With GFN1-xTB (tight binding), we obtain for MgTi2O4 (space group Fd-3m) (+2% uniaxial strain along [001]) a theoretical energy band gap of 0.00 eV.

Calculations on WNb2CN2 (space group Amm2) with AM05 yield a theoretical energy band gap of 0.00 eV.